Task: estimate the PBE result for a sheet of CuSnO2 (remark: doubtful).
Answer: work function 5.12 eV

Q: What does PBEsol give for a 2D sheet of VTiS2Se2?
A: The work function is 5.29 eV.

Q: What does PBEsol give for a sheet of Ge2P2Te?
A: The work function is 4.98 eV.

Q: What does r²SCAN give for a sheet of Nb2S3Se (+4.8% biaxial strain in its plane)?
A: The work function is 6.15 eV.

Q: What does rVV10 give for a 2D sheet of MoHfSe2Te2 (remark: doubtful)?
A: The work function is 4.64 eV.

Task: estimate the PBEsol result for a 2D sheet of SbVN2Cl2 (+0.8% biaxial strain in its plane).
Answer: work function 5.69 eV

Q: What does r²SCAN give for a 2D sheet of WAsBr (+1% biaxial strain in its plane)?
A: The work function is 4.47 eV.

Q: What does r²SCAN give for a sheet of ZnSiTe3 (remark: doubtful)?
A: The work function is 5.03 eV.

Task: estimate the revPBE result for a 2D sheet of Fe2SbPSe6 (remark: doubtful).
Answer: work function 4.19 eV

Q: What does MS2 give for a 2D sheet of AgF2?
A: The work function is 6.76 eV.

Task: estimate the PBEsol result for a sheet of HfTiSe3Te (on the lattice of HfZrSe3Te) (remark: doubtful).
Answer: work function 5.13 eV

Q: What does LDA give for a 2D sheet of WNbS4 (+1% biaxial strain in its plane)?
A: The work function is 6.11 eV.

Q: What does r²SCAN give for a sheet of MoReSe4 (+0.8% uniaxial strain in its plane, at right angles to a shortest lattice vector)?
A: The work function is 4.52 eV.

Task: estimate the PBEsol result for a 2D sheet of GeSc2Se2Te2 (+0.5% biaxial strain in its plane) (remark: doubtful).
Answer: work function 5.15 eV

Task: estimate the PBE result for a 2D sheet of SnHfSe2Te2 (+0.5% biaxial strain in its plane) (remark: doubtful).
Answer: work function 5.30 eV

Task: estimate the PBE result for a sheet of MoReS4.
Answer: work function 4.50 eV